When orthorhombic scandium ruthenium bromide Sc₄RuBr₆(100) in Pbam is calculated with r²SCAN+rVV10, the specific surface energy is 0.21 J/m2.

We ran r²SCAN on orthorhombic tungsten beryllium boride W₄BeB₄(151) in Cmcm and found that its specific surface energy is 2.33 J/m2.

When rhombohedral Ca-Ir-Ga compound Ca₂Ir₅Ga₂(112̄6) in R3̄m is calculated with r²SCAN, the specific surface energy is 1.78 J/m2.

We ran r²SCAN on the (102) surface of AgTaF6 in P42/mcm and found that its specific surface energy is 0.15 J/m2.

When monoclinic LiBi₃O₃SIF(100) in P2₁/m is calculated with r²SCAN+rVV10 (remark: perhaps lowered by a distortion), the specific surface energy is 0.59 J/m2.

We ran r²SCAN+rVV10 on antiperovskite Ni₃InN(210) (spin-restricted) and found that its specific surface energy is 1.89 J/m2.

We ran r²SCAN on triclinic Ta₂Mo₁₆H₃Te₂₄(101) in P1̄ and found that its specific surface energy is 0.37 J/m2.

When orthorhombic Zr-Ni compound Zr₃Ni(021) in Pnma (spin-restricted) is calculated with r²SCAN, the specific surface energy is 1.93 J/m2.